non-crystalline Si3N4 with 4.3 surface NH2 and 4.3 surface NH per square nanometer, MoO2Cl2 adsorbed on a full inhibitor layer of benzenethiol (bound by PhSH + NH2* → C6H5S* + NH3; 3.4 per nm²), less one molecule per cell,, in-plane cell area 1.16 nm², pressure of the gas 10 Pa by transition-state theory on r2SCAN+rVV10 (remark: not checked against measurements; one patch of a glass that a learned potential made; the slab has a lower form; with estimated vibrations) → log10 of the equilibrium fractional coverage by the intact molecule, ignoring reactions (400 °C) -5.1
SiO2 layer on the (110) surface of silicon, Si atom (bonded to 3 O at 1.60 to 1.64 Å; 0.0 Å from the defect's centre; 4.3 Å into the amorphous SiO2 from the interface) at a Si dangling bond (backed by three O) (charge 0; spin moment 1 μB; 4.3 Å into the amorphous SiO2 from the interface) in a stack by HSE06 (remark: one small model of the interface) → intrinsic-atomic-orbital (IAO) charge of Si (ground state) 1.41 e
the reaction MoO(OH)* → MoO2* + H* on Si-terminated hexagonal MoSi2(10-11) by r2SCAN+rVV10//rev-vdW-DF2 (remark: this method puts whole depositions too far uphill) → reaction energy (each species adsorbed separately) -0.40 eV
(CH3)2NNH2 adsorbed on Ru(0001) precovered with 1.3 dmbd per nm², 1.59 nm² cell, dmbd: 2,3-dimethylbutadiene by optB88-vdW//rev-vdW-DF2 (remark: the same calculation in rev-vdW-DF2 missed its lab check on clean surfaces) → adsorption energy (negative if bound) -1.50 eV